Computed values

monoclinic Ca₂Ir₂Zn₃Sn in Cm | r2SCAN | elastic stiffness constant C46: 0.9 GPa
hexagonal Nb₆CoAl₂ in P6̄2m | r2SCAN | formation enthalpy: -0.18 eV/atom
CrRh2Pt in I-4m2 | r2SCAN | number of electrons in occupied 3d states per Cr atom: 4.9 | occupied Cr 3d band centre relative to EF: -2.11 eV | number of electrons in occupied 4d states per Rh atom: 8.2 | occupied Rh 4d band centre relative to EF: -2.91 eV | number of electrons in occupied 5d states per Pt atom: 8.8 | occupied Pt 5d band centre relative to EF: -4.03 eV
monoclinic AgAuZn₂ in Cm | r2SCAN | mean Bader charge on silver atoms: -0.15 e | mean Bader charge on gold atoms: -0.64 e | mean Bader charge on zinc atoms: 0.40 e